Compound  Symmetry  Functional  Result
Sr2AuZn4Ga3  P-4m2  r²SCAN  mean Bader effective charge QB of Sr 1.39 e; mean Bader effective charge QB of Au -0.95 e; mean Bader effective charge QB of Zn -0.15 e; mean Bader effective charge QB of Ga -0.42 e
La6ZnGe  I4/mmm  r²SCAN  ε2^inter(3 eV) 11; ε2^inter(5 eV) 4.5
Ca2PtGa3  Cm  r²SCAN  volume 21 Å³ per atom
ScPt6Sn  P4/mmm  r²SCAN  orbital-resolved DOS at EF for Sc 3d (eV⁻¹ per Sc atom) 0.10; orbital-resolved DOS at EF for Pt 5d (eV⁻¹ per Pt atom) 0.58; orbital-resolved DOS at EF for Sn 5s (eV⁻¹ per Sn atom) 0.025; orbital-resolved DOS at EF for Sn 5p (eV⁻¹ per Sn atom) 0.12